{"compound": "β-Ga2O3", "system": "Cu substitutional on Ga, charge +1, spin 3/2, on the Ga site with 6 O at a mean 2.00 Å, about Cs symmetry, nucleus: Cu with 6 O at 1.94 to 2.03 Å, part of the defect and with the most spin", "method": "DD-PBE0 on HSE06 geometries", "remark": "not checked against measurements", "nuclear quadrupole coupling constant e²qQ/h of ⁶³Cu [MHz]": -13.5}
{"compound": "alpha-quartz SiO2", "space_group": "P3221", "system": "N on O's site next to interstitial Cu, charge +1, spin 1/2, about C1 symmetry, nucleus: Cu with 1 N at 1.82 Å and 3 O at 1.93 to 2.31 Å, part of the defect and with the most spin", "method": "r2SCAN on HSE06 geometries", "remark": "not checked against measurements", "nuclear quadrupole coupling constant e²qQ/h of ⁶³Cu [MHz]": -54.7}